Computed values

At the DFT (LDA) level, ordered Cs0.75K0.25AgF3 [P422] (remark: doubtful: it includes the strain energy of another functional's geometry) shows an E_mix (ref. CsAgF3 and KAgF3, both I4/mcm) of -0.021 meV/atom.